| Formula | Symmetry | System | Method | Remark | Result |
|---|---|---|---|---|---|
| CaZr₂₀Nb₆N₂₇ | Fm3̄m | - | r2SCAN | - | modulus of elasticity in shear 132 GPa; Young's modulus of elasticity 341 GPa |
| B2 PtAl | Pm-3m | - | r2SCAN | - | magnetic moment per atom 0.00 Bohr magnetons per atom |
| α-VO(SO4) | P4/n | - | r²SCAN+U+rVV10 | - | incompressibility 62 GPa |
| ordered In₀.₈₇₅Al₀.₁₂₅As | P2₁2₁2 | - | HSE06 | - | calculated band gap 0.73 eV |
| Ti₁₃Si₄B₂₂ | Pmmm | - | PBEsol | - | magnetic moment per atom 0.00 Bohr magnetons per atom |
| MgWN₂ | P2₁/m | - | r²SCAN+rVV10 | - | ΔHf -0.90 eV atom⁻¹ |
| Re2SiP2 | Pbcn | - | r2SCAN | - | magnetic moment per atom 0.00 Bohr magnetons per atom |
| YB₃C₃ | Pm3̄n | - | r2SCAN | - | ΔHf -0.11 eV atom⁻¹ |
| Mn₄FeGe₃ (0001) surface | P3̄1m | alternate slab termination | r2SCAN | - | surface energy σ 1.29 J/m^2 |
| Cs2Pt4Ge3Si | Amm2 | - | r2SCAN | - | cell volume per atom 26.1 Å^3/atom |
| FeTi15O32 | I-4m2 | - | r²SCAN+U | - | ΔHf -3.16 eV atom⁻¹ |
| Sn(SeO₃)₂ | Pa3̄ | - | HSE06 | - | calculated smallest valence-to-conduction band separation at the same k-point 4.89 eV; calculated Eg (with SOC) 4.82 eV |
| cubic perovskite BaSnO₃ | - | - | HSE06 | - | ΔHf -2.25 eV atom⁻¹ |
| YNiF₅ | C2/c | - | r2SCAN | - | magnetic moment per atom 0.00 Bohr magnetons per atom |
| TiFe₅Si₂ | P4/mmm | - | r2SCAN | the magnetic order is undecided | highest magnetic moment on any atom 2.86 μB; saturation magnetization 0.54 T; absolute spin polarisation at the Fermi level 75 %; energy advantage of parallel spin alignment over the best alternative arrangement -1 meV per magnetic atom |
| K₃Gd(BO₃)₂ | Pnma | - | r²SCAN+U ΔSCF, scaled to measurement | - | predicted lowest Ce³⁺ 4f → 5d excitation energy 3.65 eV |